First-principles data

Calculations on gaseous Ga(OMe)3 (name: trimethoxogallium) with G0W0@ωB97X-D3(BJ)//ωB97X-D3(BJ) yield an ionization energy of occupied level 1, counted from the highest, degenerate levels grouped of 10.5 eV.
Calculations on gaseous Si(OMe)3(OAc) (name: (acetato)trimethoxysilane) with G0W0@ωB97X-D3(BJ)//ωB97X-D3(BJ) yield an ionization energy of occupied level 1, counted from the highest, degenerate levels grouped of 10.7 eV, an ionization energy of occupied level 2, counted from the highest, degenerate levels grouped of 11.1 eV, an ionization energy of occupied level 3, counted from the highest, degenerate levels grouped of 11.5 eV, an ionization energy of occupied level 4, counted from the highest, degenerate levels grouped of 11.8 eV, an ionization energy of occupied level 5, counted from the highest, degenerate levels grouped of 12.2 eV and an ionization energy of occupied level 6, counted from the highest, degenerate levels grouped of 12.5 eV.
Calculations on gaseous IrO2F (name: fluorodioxoiridium) with G0W0@ωB97X-D3(BJ)//ωB97X-D3(BJ) (remark: not checked against measurements) yield an ionization energy of occupied level 1, counted from the highest, degenerate levels grouped of 10.9 eV, an ionization energy of occupied level 2, counted from the highest, degenerate levels grouped of 11.6 eV, an ionization energy of occupied level 3, counted from the highest, degenerate levels grouped of 13.6 eV, an ionization energy of occupied level 4, counted from the highest, degenerate levels grouped of 14.2 eV, an ionization energy of occupied level 5, counted from the highest, degenerate levels grouped of 14.9 eV and an ionization energy of occupied level 6, counted from the highest, degenerate levels grouped of 16.1 eV.
Calculations on gaseous [GaBr3]2 (name: gallium tribromide dimer) with G0W0@ωB97X-D3(BJ)//ωB97X-D3(BJ) yield an ionization energy of occupied level 1, counted from the highest, degenerate levels grouped of 10.9 eV.
Calculations on gaseous Pd(allyl)2 (name: bis(allyl)palladium) with G0W0@ωB97X-D3(BJ)//ωB97X-D3(BJ) (remark: not checked against measurements) yield an ionization energy of occupied level 1, counted from the highest, degenerate levels grouped of 7.7 eV, an ionization energy of occupied level 2, counted from the highest, degenerate levels grouped of 8.6 eV, an ionization energy of occupied level 3, counted from the highest, degenerate levels grouped of 9.1 eV, an ionization energy of occupied level 4, counted from the highest, degenerate levels grouped of 9.4 eV, an ionization energy of occupied level 5, counted from the highest, degenerate levels grouped of 9.7 eV and an ionization energy of occupied level 6, counted from the highest, degenerate levels grouped of 10.7 eV.
Calculations on gaseous PH2Me (name: methylphosphine) with G0W0@ωB97X-D3(BJ)//ωB97X-D3(BJ) yield an ionization energy of occupied level 1, counted from the highest, degenerate levels grouped of 9.8 eV, an ionization energy of occupied level 2, counted from the highest, degenerate levels grouped of 12.7 eV, an ionization energy of occupied level 3, counted from the highest, degenerate levels grouped of 13.0 eV, an ionization energy of occupied level 4, counted from the highest, degenerate levels grouped of 15.0 eV and an ionization energy of occupied level 5, counted from the highest, degenerate levels grouped of 19.6 eV.
Calculations on gaseous InBr3(thf) (name: tribromo(tetrahydrofuran)indium) with G0W0@ωB97X-D3(BJ)//ωB97X-D3(BJ) yield an ionization energy of occupied level 1, counted from the highest, degenerate levels grouped of 10.4 eV.
With G0W0@ωB97X-D3(BJ)//ωB97X-D3(BJ), we obtain for gaseous AuCl(NH3) (name: amminechlorogold) (remark: not checked against measurements) an ionization energy of occupied level 1, counted from the highest, degenerate levels grouped of 9.2 eV, an ionization energy of occupied level 2, counted from the highest, degenerate levels grouped of 9.7 eV, an ionization energy of occupied level 3, counted from the highest, degenerate levels grouped of 10.8 eV, an ionization energy of occupied level 4, counted from the highest, degenerate levels grouped of 11.7 eV, an ionization energy of occupied level 5, counted from the highest, degenerate levels grouped of 11.8 eV and an ionization energy of occupied level 6, counted from the highest, degenerate levels grouped of 15.7 eV.